adsorbate-free Si(001)-(2x1), band of the Si-Si stretch of SiH bonded to two Cl and Si (mixed with the symmetric Si-Cl stretch of Cl bonded to Si; motion of the slab's own bonds; one mode per cell) at the reacting site after the step SiH2Cl2(g) → SiHCl2* + H* (at the two atoms of one dimer (bare Si and bare Si)), 2.4 nm² cell | r2SCAN+rVV10 (remark: the product may have lower forms) | mean length of the bonds involved in the stretch: 2.319 Å | Cartesian interatomic force constant along the bond: 9.9 eV/Å² | band composition (share of the assigned motion): 32 %
β-Ga2O3 film (C2/m phase, (010) orientation, free-standing, 10 cation layers), indexed on a 12.2 × 3.0 × 5.8 Å cell, with 2 H2O taken up on each face per 69 Å² cell | r2SCAN+rVV10 (remark: not checked against measurements; sensitive to the arrangement of H) | mean cation Bader charge Q_B in cation layer 7 from the higher-vacuum-level side: 1.96 e | mean cation Bader charge Q_B in cation layer 8 from the higher-vacuum-level side: 1.95 e | mean cation Bader charge Q_B in cation layer 9 from the higher-vacuum-level side: 1.95 e | mean cation Bader charge Q_B in cation layer 10 from the higher-vacuum-level side: 1.89 e
amorphous In2O3, O atom (bonded to 4 In; 2.94 Å from the defect) at an O vacancy holding one H (charge +1; as H on metal; the missing O was bonded to 4 In; nearest metals In at 1.9 Å, In at 2.2 Å, In at 2.2 Å, In at 2.7 Å and In at 3.4 Å) | r²SCAN (remark: such values missed their lab check; a learned potential made the glass) | ¹⁷O C_Q: -1.14 MHz | asymmetry η_Q of the quadrupole coupling tensor: 0.81
amorphous gallium zinc oxide with an atomic Ga:Zn ratio of 1:5, O atom (bonded to 1 Ga and 3 Zn at 1.95 to 2.03 Å), defect-free, quenched sample 3 | r²SCAN (remark: such values missed their lab check; a learned potential made the glass) | ¹⁷O C_Q: 2.01 MHz | asymmetry η_Q of the quadrupole coupling tensor: 0.63
fluorinated (-111) surface of monoclinic ZrO2 with 18.0 F atoms per nm², reaction Zr* + 4 F* + 3 Hdmae(g) → Zr vacancy + ZrF(dmae)3(g) + 3 HF(g) (dmae = 2-dimethylaminoethoxide) at a top Zr atom (originally bonded to 6 F; already out on the surface, 6.4 Å from its lattice site), in a rebuilt form of the surface, 1.33 nm² cell | RPBE//r2SCAN+rVV10 (remark: r2SCAN+rVV10 missed its lab check on which materials etch; the surface has many rebuilt forms, and lower ones may exist; the surface is metastable, as it has a lower form) | net reaction energy per atom removed: 2.70 eV
amorphous indium gallium oxide with an atomic In:Ga ratio of 2:1, O atom (bonded to 3 In and 1 Ga at 2.01 to 2.24 Å), defect-free, quenched sample 4 | r²SCAN (remark: such values missed their lab check; a learned potential made the glass) | ¹⁷O C_Q: -2.35 MHz | asymmetry η_Q of the quadrupole coupling tensor: 0.65
gaseous MnBr(CO), name: bromo(carbonyl)manganese | G0W0@ωB97X-D3(BJ)//ωB97X-D3(BJ) (remark: not checked against measurements) | binding energy of occupied level 1 counted down from the HOMO, degenerate levels counted once: 7.4 eV | binding energy of occupied level 2 counted down from the HOMO, degenerate levels counted once: 9.8 eV | binding energy of occupied level 3 counted down from the HOMO, degenerate levels counted once: 10.0 eV | binding energy of occupied level 4 counted down from the HOMO, degenerate levels counted once: 10.3 eV | binding energy of occupied level 5 counted down from the HOMO, degenerate levels counted once: 10.3 eV | binding energy of occupied level 6 counted down from the HOMO, degenerate levels counted once: 10.4 eV
amorphous multicomponent oxide with In, Ga and Zn cations in a mole ratio of 1:1:4, Zn atom (bonded to 4 O; 3.11 Å from the defect) at an O vacancy holding one H (charge +1; as H on metal; the missing O was bonded to 2 In and 2 Zn; nearest metals In at 1.9 Å, Zn at 2.0 Å, Zn at 2.2 Å, In at 3.0 Å and Ga at 3.0 Å) | r²SCAN (remark: such values missed their lab check; a learned potential made the glass) | ⁶⁷Zn quadrupolar coupling constant C_Q: 16.1 MHz | asymmetry η_Q of the quadrupole coupling tensor: 0.73
interstitial hydrogen near the interface between amorphous Al2O3 and monolayer MoS2, 0.1 Å into the monolayer MoS2 from interface 2, bonded to 1 O at charge +1, bonded to 1 Al at charge -1 | r2SCAN+rVV10 (remark: one site in one model; one charge is only metastable; includes a wider rearrangement of the stack; its depth differs with its charge; the same calculation in HSE06 missed its lab check) | Fermi level at the +1/-1 charge-state crossover, relative to the monolayer MoS2 VBM: 3.22 eV
amorphous multicomponent oxide with In, Ga and Zn cations in a mole ratio of 2:3:1, O atom (bonded to 2 Ga and 1 Zn; 3.80 Å from the defect) at an O vacancy (charge 0; the missing O was bonded to 2 Ga and 1 Zn; nearest metals Ga at 0.9 Å, Ga at 2.0 Å, Zn at 2.2 Å, Zn at 2.9 Å and Ga at 3.2 Å) | r²SCAN (remark: not checked against measurements; a learned potential made the glass; includes a lasting rearrangement of the glass; with the core hole its sign may differ) | O 1s BE shift (initial state only) vs. mean O BE of the defect-free film: -0.08 eV | initial-state O 1s core-level binding energy shift relative to the same atom in the defect-free structure: 0.05 eV
β-Si3N4(0001) with 6.0 NH2/nm² and 6.0 NH/nm², band of the symmetric N-H stretch of weakly hydrogen-bonded NH2 bonded to Si (3 modes per cell) at the reacting site before the step N-H* + RuCp2 → N-Ru(C5H5)* + CpH, 1.5 nm² cell | GGA-PBEsol (remark: such values missed their lab check in r2SCAN+rVV10) | harmonic vibrational frequency (intensity-weighted average): 3366 cm⁻¹
amorphous ZrF4, reaction Zr* + pyridine(g) → Zr(py)* (py = pyridine) at a top Zr atom (originally bonded to 6 F), 1.39 nm² cell | r2SCAN+rVV10 (remark: not checked against measurements; one site of one small amorphous model) | reaction energy of the ligand's uptake: -1.63 eV